First-principles data

| compound | symmetry | functional | result |
|---|---|---|---|
| Ta2V2Mo3 | C2/m | r2SCAN | incompressibility 227 GPa |
| Ti5Rh6Cu | Immm | r2SCAN | average QTAIM atomic volume of Ti 9.2 Å³; average QTAIM atomic volume of Rh 19.0 Å³; average QTAIM atomic volume of Cu 12.6 Å³ |
| CoSr$_2$N$_2$ | I4/mmm | r2SCAN shifted to the HSE06 gap | refractive index extrapolated to infinite wavelength 2.39; ε$_∞$ 5.72; refractive index n (λ = 589 nm) 2.61; Δn (long-wavelength limit) 0.286; Δn(589 nm) 0.311; optical absorption edge at 1 μm⁻¹ (direct transitions only) 2.66 eV |
| WSrBa$_2$N$_4$ | Pmn2$_1$ | r2SCAN | hole effective mass along the b axis 0.92 m₀; m*$_h$,a 1.6 m₀; m$_h$* along c 2.0 m₀ |
| ZrNb2Mo | P4/mmm | r2SCAN | PDOS(E$_F$) of zirconium 4d orbitals per eV per atom of Zr 1.07; PDOS(E$_F$) of niobium 4d orbitals per eV per atom of Nb 1.08; PDOS(E$_F$) of molybdenum 4d orbitals per eV per atom of Mo 0.64 |
| Y4Ag3In2 | C2/m | r2SCAN | ε″ (interband, 3 eV) 11; ε″ (interband, 5 eV) 5.6 |
| ZnCu$_5$ | Amm2 | r2SCAN | ε$_1$ at 633 nm -17; ε″(633 nm) 12 |
| FeCo3Ga2 | P-3m1 | r2SCAN | average QTAIM atomic volume of Fe 10.6 Å³; average QTAIM atomic volume of Co 11.9 Å³; average QTAIM atomic volume of Ga 11.6 Å³ |
| Ca3Rh2Ge4 | C2/m | r2SCAN | ε″ (interband, 3 eV) 10; ε″ (interband, 5 eV) 6.6 |
| TiIrZn2 | P21/m | r2SCAN | ε″ (interband, 0.5 eV) 41; ε″ (interband, 0.75 eV) 29; ε″ (interband, 1 eV) 28; ε″ (interband, 1.25 eV) 33; ε″ (interband, 1.5 eV) 27; ε″ (interband, 2 eV) 20 |
| SrB$_2$O$_6$H$_4$ | C2/c | r2SCAN | V$_{zz}$ at the Sr nucleus -4.86 ×10²¹ V/m²; asymmetry parameter of the electric field gradient at Sr 0.92; magnitude of e²qQ/h at the Sr site 35.8 MHz; highest ν$_{NQR}$(Sr) 5.54 MHz; V$_{zz}$ at the B nucleus -0.38 ×10²¹ V/m²; asymmetry parameter of the electric field gradient at B 0.90 |
| Fe$_2$VTa | P4/mmm | r2SCAN | G-modulus 70.4 GPa; modulus of elasticity in tension 182 GPa; Poisson's ratio 0.29; crystal density 10.6 g/cm3; modulus of hydrostatic compression 144 GPa; universal anisotropy index A^U 0.11 |